DFT results

- TaPaK2O6 (space group P4mm): DFT (r2SCAN) r2SCAN band gap without spin-orbit coupling 3.53 eV
- ordered MoTe1.5Se0.5 (space group P3m1): DFT (r2SCAN) r2SCAN band gap without spin-orbit coupling 0.67 eV
- Ag3SbSe2S2 (space group C2): DFT (r2SCAN) r2SCAN band gap without spin-orbit coupling 0.55 eV
- FrInS2O8 (space group C2/m): DFT (r2SCAN) r2SCAN band gap without spin-orbit coupling 4.76 eV